{"compound": "AgCl", "space_group": "P63mc", "method": "PBE", "remark": "doubtful: it includes the strain energy of another functional's geometry", "relative energy (rocksalt phase = 0) [meV per atom]": -29.34}
{"compound": "GeS", "space_group": "R3m", "method": "PET-OMAD-S (machine-learned potential)", "remark": "doubtful: it includes the strain energy of another functional's geometry", "relative energy (rocksalt phase = 0) [meV per atom]": -5.21}
{"compound": "zinc blende CHf", "space_group": "F-43m, no. 216", "method": "WC", "remark": "doubtful: it includes the strain energy of another functional's geometry", "relative energy (rocksalt phase = 0) [meV per atom]": 712.8}
{"compound": "ScN", "space_group": "P-6m2", "method": "LAK", "relative energy (rocksalt phase = 0) [meV per atom]": 545.6}
{"compound": "hexagonal SnTe", "space_group": "P63/mmc, no. 194", "system": "starting from the NiAs-type structure", "method": "MS2", "remark": "doubtful: it includes the strain energy of another functional's geometry", "relative energy (rocksalt phase = 0) [meV per atom]": 61.77}
{"compound": "CsCl-type PbTe", "method": "rSCAN", "remark": "doubtful: it includes the strain energy of another functional's geometry", "relative energy (rocksalt phase = 0) [meV per atom]": 280.6}
{"compound": "cinnabar-type CdTe", "method": "r2SCAN+rVV10", "remark": "doubtful: it includes the strain energy of another functional's geometry", "relative energy (rocksalt phase = 0) [meV per atom]": -49.94}
{"compound": "hexagonal GeSe", "space_group": "P63mc, no. 186", "method": "LDA", "remark": "doubtful: it includes the strain energy of another functional's geometry", "relative energy (rocksalt phase = 0) [meV per atom]": 179.9}